DFT results

formula, space group, functional, calculated minimum direct energy gap [eV], calculated Eg^SOC [eV]
C12H12Cl2N2O3, P-1, hybrid DFT (HSE06), 3.08, 3.08